| formula | case | functional | remark | O–Zn bond length [Å] | O-Ga bond length (min) [Å] | maximum O–Ga bond length [Å] | oxygen–zirconium bond distance to the adsorbate [Å] |
|---|---|---|---|---|---|---|---|
| amorphous InGaZnO4 bearing 6.9 OH groups per square nanometer | surface O atom (bonded to Zn and 2 Ga, and to Zr of the adsorbate; 0.5 Å below the adsorbate-free surface's top heavy atom) beside the adsorbed product of the step O-H* + O-Zr(C5H5)(NMe2)2* → (O)2Zr(C5H5)(NMe2)* + HNMe2 (earlier: ZrCp(NMe2)3 binds at O-H and loses NMe2 as HNMe2), surface coverage 0.86 nm⁻² | r2SCAN+rVV10 | one small patch, and a learned potential made the glass; the surface is metastable, as it has a lower form; the product may have lower forms | 1.95 | 1.97 | 2.11 | 2.27 |